formula & symmetry & case & method & result \\
\hline
CdMn31N32 & I4/mmm & - & DFT (r2SCAN) & maximum local magnetic moment 3.54 μ_B; volume magnetization μ0M 0.09 T; Fermi-level spin polarization magnitude 3 %; lowest energy among non-FM spin configurations, referenced to FM -116 meV per magnetic atom \\
Ba3La8PtF32 & P1 & - & PBE0 & calculated bandgap 5.0 eV \\
ordered Hg0.25Zn1.75Ta2O7 & C2 & - & r2SCANh & calculated bandgap 4.3 eV \\
Hf6PtSn2 & P-62m & - & DFT (r2SCAN) & density 13.04 g/cm³; E_hull (compound itself excluded from the hull) -24 meV per atom; cohesion energy 6.16 eV per atom; density of states at the Fermi level 0.59 per eV per atom \\
Ti3P-type Nb3Si & P42/n & - & DFT (r2SCAN) & K0 190 GPa \\
HfZr5N5 & C2/m & - & DFT (r2SCAN) & shear modulus 124 GPa; tensile modulus 316 GPa \\
Zn7TiTa8O28 & P1 & - & DFT (r2SCAN) & atomic volume 13 Å3/atom \\
(131) Ni2HfGe surface & Cmcm & treated as non-magnetic & DFT (r2SCAN) & work function φ 4.3 eV \\